- Cs2RuCl5Br (space group No. 107): HSE06 hybrid DFT (remark: doubtful: the run may have ended in a false, metastable or unconverged electronic or spin state) maximum spin magnetic moment on a single atom 1.569 Bohr magnetons
- CoNi5Cu4 (space group No. 123): r2SCAN meta-GGA maximum spin magnetic moment on a single atom 1.971 Bohr magnetons
- Cr3AgO8 (space group No. 12): AM05 maximum spin magnetic moment on a single atom 2.356 Bohr magnetons
- BiCrCl6 (space group C2), spins up-up-down: HISS maximum spin magnetic moment on a single atom 2.798 Bohr magnetons, E − E(FM start) -0.725 meV per Cr atom
- MgMoF6 (space group No. 163), (0001) in-plane biaxial strain of -1.6%: HSE06 hybrid DFT maximum spin magnetic moment on a single atom 1.294 Bohr magnetons, strain energy 1.148 meV atom⁻¹, ⟨σ∥⟩ (tension positive) -0.887 GPa
- D019 MoCo3, (0001) in-plane biaxial strain of +1%: HSE06 hybrid DFT (remark: doubtful: a reported test of magnetic order or of stability may not show what is said of it) maximum spin magnetic moment on a single atom 1.185 Bohr magnetons
- Rb2MnBr4 (space group No. 69): optPBE-vdW maximum spin magnetic moment on a single atom 4.319 Bohr magnetons
- Ba2CoPtN (space group No. 123), pressurized to 4 GPa: r2SCAN meta-GGA maximum spin magnetic moment on a single atom 1.386 Bohr magnetons